Calculated properties

1. tetragonal Sr$_{5}$Si$_{2}$As [I4/mcm], neutral silicon vacancy, pure-element reservoirs, 32-atom supercell: DFT-r2SCAN formation energy 2.3 eV
2. rhombohedral MoHf$_{2}$Ti$_{2}$C$_{5}$ [R$\bar{3}$m], neutral hafnium vacancy, pure-element reservoirs, 40-atom supercell: PET-OMat-S (machine-learned potential) formation energy 6.9 eV
3. RbNiInCl6 [P312], neutral interstitial Cl, 27-atom supercell, referenced to the pure elements: MACE-MPA-0 (machine-learned potential) formation energy 0.2 eV
4. ZrV3Mo2N6 [P3m1], neutral Zr vacancy, 48-atom cell, from the pure elements: DFT-r2SCAN formation energy 1.9 eV
5. trigonal Al$_{3}$Pt$_{2}$ [P$\bar{3}$m1], neutral platinum-on-aluminum antisite (11-fold site), supercell of 45 atoms, under platinum-rich conditions: DFT-r2SCAN formation energy 0.0 eV
6. tetragonal AlCuAg$_{2}$Se$_{4}$ [I$\bar{4}$], neutral oxygen in an interstitial position, pure-element reservoirs, 32-atom supercell: DFT-r2SCAN formation energy -1.1 eV
7. monoclinic Zn$_{5}$CdS$_{5}$Se [Cm], neutral selenium-on-sulfur antisite (site 3 of 5), pure-element reservoirs, 36-atom supercell: rMS-RPBEl (remark: doubtful: it includes the strain energy of another functional's geometry) formation energy 0.2 eV
8. SrRu2IrGa4 [R-3m], neutral Ru-on-Sr antisite, 32-atom cell, from the pure elements: r²SCAN+SOC (remark: doubtful: it includes the strain energy of another functional's geometry) formation energy 3.9 eV
9. hexagonal Ru$_{6}$ScP$_{4}$ [P$\bar{6}$m2], neutral phosphorus vacancy (6-fold site), pure-element reservoirs, 33-atom supercell: MACE-MPA-0 (machine-learned potential) formation energy 3.5 eV
10. K5CoSeO2 [P4/mmm], neutral Se vacancy, 36-atom cell, from the pure elements: r²SCAN+rVV10 formation energy 4.6 eV
11. cubic AlGa$_{6}$InN$_{8}$ [F$\bar{4}$3m], neutral nitrogen vacancy (next to 1 Al and 3 Ga), pure-element reservoirs, 32-atom supercell: DFT-HSE06 (remark: doubtful: it includes the strain energy of another functional's geometry) formation energy 4.5 eV
12. monoclinic ZnCd$_{3}$SSe$_{3}$ [Pm], neutral sulfur-on-selenium antisite (site 3 of 3), pure-element reservoirs, 32-atom supercell: r²SCAN+D3(BJ) formation energy -0.3 eV
13. SrZnBiH [P3m1], neutral Sr vacancy, 36-atom cell, from the pure elements: DFT-r2SCAN (remark: doubtful) formation energy 4.2 eV
14. Na4TiO4 [P-1], neutral O interstitial, 36-atom cell, from the pure elements: r²SCAN+rVV10 (remark: doubtful: it includes the strain energy of another functional's geometry) formation energy 0.1 eV
15. tetragonal Al$_{2}$Ga$_{3}$N$_{2}$P$_{3}$ [I$\bar{4}$m2], neutral interstitial gallium, pure-element reservoirs, 50-atom supercell: DFT-PBEsol formation energy 1.7 eV
16. tetragonal AlTa$_{5}$Si$_{2}$ [I4/mcm], neutral tantalum vacancy (11-fold site), pure-element reservoirs, 32-atom supercell: PET-MAD-S 1.6 (machine-learned potential) formation energy 3.5 eV
17. tetragonal Zr$_{2}$HfSc [P4/mmm], neutral zirconium-on-hafnium antisite, pure-element reservoirs, 32-atom supercell: DFT-HSE06 (remark: doubtful: it includes the strain energy of another functional's geometry) formation energy -0.1 eV
18. monoclinic TiSnF$_{6}$ [C2/c], neutral hydrogen in an interstitial position, pure-element reservoirs, 48-atom supercell: DFT-r2SCAN formation energy 0.9 eV
19. tetragonal Ga$_{2}$CuTe$_{4}$ [I$\bar{4}$2m], neutral copper vacancy, pure-element reservoirs, 35-atom supercell: DFT-PBEsol formation energy 0.7 eV
20. monoclinic Ni$_{5}$Pt$_{5}$Co$_{2}$ [C2/m], neutral nitrogen in an interstitial position, pure-element reservoirs, 36-atom supercell: optPBE-vdW (remark: doubtful: it includes the strain energy of another functional's geometry) formation energy 1.5 eV
21. WMo3Cu2Al10 [Cmmm], neutral Mo-on-Al antisite (next to 6 Al, 2 Cu, 2 Mo and 2 W), 32-atom cell, from the pure elements: DFT-HSE06 (remark: doubtful: it includes the strain energy of another functional's geometry) formation energy 2.5 eV
22. In2TaNbN4 [P-6m2], neutral In-on-Nb antisite, 32-atom cell, from the pure elements: PET-OMAD-S (machine-learned potential) formation energy 4.7 eV
23. triclinic ScGeSbTe$_{4}$ [P1], neutral tellurium vacancy (next to 2 Ge and 3 Sb), pure-element reservoirs, 28-atom supercell: DFT-HSE06 (remark: doubtful: it includes the strain energy of another functional's geometry) formation energy 1.1 eV
24. trigonal Zr$_{3}$HfSb$_{2}$As$_{2}$ [P3m1], neutral hafnium-on-antimony antisite (next to 3 Hf and 3 Zr), pure-element reservoirs, 32-atom supercell: DFT-HSE06 (remark: doubtful: it includes the strain energy of another functional's geometry) formation energy 5.3 eV
25. trigonal Ga$_{6}$Au$_{3}$Sr$_{2}$ [P31m], neutral interstitial gallium, pure-element reservoirs, 33-atom supercell: SevenNet-0 (machine-learned potential) formation energy 0.6 eV
26. monoclinic Sn$_{8}$Cu$_{7}$Au [P2/m], neutral copper vacancy (site 4 of 5), pure-element reservoirs, 32-atom supercell: DFT-r2SCAN formation energy 0.5 eV
27. Ni3Bi2Se2 [I213], neutral Se vacancy, 28-atom cell, from the pure elements: DFT-HSE06 (remark: doubtful: it includes the strain energy of another functional's geometry) formation energy 2.5 eV
28. monoclinic Pd$_{5}$Pt$_{2}$ [C2/m], neutral platinum vacancy, supercell of 28 atoms, under palladium-rich conditions: DFT-r2SCAN formation energy 1.2 eV
29. orthorhombic Ta$_{2}$TiZrSi$_{8}$ [Amm2], neutral zirconium-on-tantalum antisite, pure-element reservoirs, 36-atom supercell: DFT-r2SCAN formation energy -1.1 eV
30. cubic RhIrTiMg [F$\bar{4}$3m], neutral magnesium-on-iridium antisite, pure-element reservoirs, 32-atom supercell: DFT-r2SCAN formation energy 2.5 eV
31. tetragonal Au$_{4}$MgBa$_{2}$Si$_{3}$ [P$\bar{4}$m2], neutral magnesium-on-silicon antisite (4-fold site), pure-element reservoirs, 40-atom supercell: r²SCAN+SOC (remark: doubtful: it includes the strain energy of another functional's geometry) formation energy -0.2 eV
32. monoclinic CdMg$_{2}$O$_{3}$ [Cc], neutral magnesium vacancy (site 2 of 2), pure-element reservoirs, 36-atom supercell: DFT-PBEsol formation energy 8.7 eV